Computed values

free-standing (100) slab of monoclinic (P21/c) HfO$_{2}$ with 2 cation layers, unpassivated by r2SCAN+rVV10 (remark: not checked against measurements) -> ECoN in cation layer 1 from the surface (mean of both sides) 5.2
unsupported 6-cation-layer ZrO$_{2}$ (100) slab cleaved from the centrosymmetric orthorhombic Pbcn phase, Miller indices referred to a 5.0 × 5.6 × 5.2 Å cell, 1 H$_{2}$O adsorbed per 29 Å² surface cell on each side by r2SCAN+rVV10 (remark: not checked against measurements; the Pbcn crystal isn't quite a minimum) -> ECoN in cation layer 1 from the surface (mean of both sides) 5.5, ECoN in cation layer 2 from the surface (mean of both sides) 6.0, ECoN in cation layer 3 from the surface (mean of both sides) 5.9
free-standing ($\bar{1}$11) slab of monoclinic (P21/c) Hf$_{0.5}$Zr$_{0.5}$O$_{2}$ with 5 cation layers, Hf/Zr in alternate layers, double-sided adsorption, 3 HCl per side, cell area 44 Å² by r2SCAN+rVV10 (remark: not checked against measurements) -> ECoN in cation layer 1 from the surface (mean of both sides) 6.65, ECoN in cation layer 2 from the surface (mean of both sides) 6.7, ECoN in cation layer 3 from the surface (mean of both sides) 6.7